Calculated properties

| Compound | Symmetry | Theory | Formation energy [eV atom⁻¹] |
|---|---|---|---|
| CdMg₃S₃Se | R3m | SevenNet-0 (machine-learned potential) | -1.17 |
| Cl₆KLiPd | P312 | DFT (PBEsol) | -1.14 |